{"compound": "HfPdSi", "space_group": "P-62m", "system": "(10-10) surface, 18.9 Å film", "method": "OFR2", "remark": "doubtful: it includes the strain energy of another functional's geometry", "surface energy γ [J m-2]": 2.0}